{"compound": "180-degree domain wall lying in (100) in ferroelectric Pca21 ZrO2", "system": "under a biaxial strain of -2% in the two directions perpendicular to the polar axis, with the tetragonal pattern kept and the polar layers in register", "method": "LDA on r²SCAN+rVV10 geometries", "remark": "not checked against measurements", "domain wall formation energy per unit area [mJ/m²]": 224.9, "Eb for whole-wall migration by one step, oxygen staying within its cation tetrahedron [mJ/m²]": 48.5}
{"compound": "O/β-Si3N4(0001) (single adatom, clean surface)", "method": "transition-state theory on HSE06//r²SCAN+rVV10 with r²SCAN+rVV10's prefactor", "remark": "the same calculation in r2SCAN+rVV10 missed its lab check on barriers; the surface is metastable, as it has a lower form", "surface-diffusion hop rate per path, lowest-barrier direction, 25 °C [s⁻¹]": 5.7e-11, "surface-diffusion hop rate per path, lowest-barrier direction, 100 °C [s⁻¹]": 2.6e-06, "surface-diffusion hop rate per path, lowest-barrier direction, 250 °C [s⁻¹]": 0.54, "surface-diffusion hop rate per path, lowest-barrier direction, 400 °C [s⁻¹]": 480}